Calculated properties

With GGA-PBEsol, we obtain for W-site Co impurity at the screw dislocation (b = 1/2⟨111⟩) in tungsten (W) [Im-3m, no. 229] (b = 1/2⟨111⟩, ξ ∥ ⟨111⟩, defect repeated periodically every 8.2 Å along the line) a distance from Co to its nearest atom (in the bulk) of 2.72 Å, a Löwdin charge of Co (in the bulk) of 0.51 e and a Hirshfeld moment of Co (in the bulk) of 1.48 μB.
Calculations on interstitially incorporated Co in amorphous CaMgSi2O6 (total cell charge +2, mean over cells of the lowest-energy site) with r²SCAN (remark: this method missed its lab check; a learned potential made the glass) yield a distance from Co to its nearest atom of 1.91 Å.
Calculations on Co on an interstitial site at the Shockley partial with a 30° angle between Burgers vector and dislocation line in silicon (Si) [Fd-3m, no. 227] (Burgers vector 1/6⟨112⟩, line along ⟨110⟩, glide plane (111), core structure: glide set, with its core atoms paired along the line, one defect per 15.4 Å of line) with r²SCAN yield a distance from Co to its nearest atom (at the core, charge +1) of 2.36 Å, a Löwdin charge of Co (at the core, charge +1) of 0.75 e, a Hirshfeld moment of Co (at the core, charge +1) of 1.57 μB, a distance of its best site from the core's centre (charge +1) of 4.8 Å and an excess Voronoi volume of its best site in the clean core (charge +1) of -2.4 %.
With GGA-PBEsol, we obtain for Co_Rh at the 60° 1/2⟨110⟩ dislocation in rhodium metal (Rh) [Fm-3m, no. 225] (1/2⟨110⟩(111) slip system, dislocation line along ⟨110⟩, one defect every 8.0 Å along the dislocation) a distance from Co to its nearest atom (at the core) of 2.5 Å, a Löwdin charge of Co (at the core) of 0.43 e, a Hirshfeld moment of Co (at the core) of 1.36 μB, a distance of its best site from the core's centre of 3.1 Å and an excess Voronoi volume of its best site in the clean core of -2.5 %.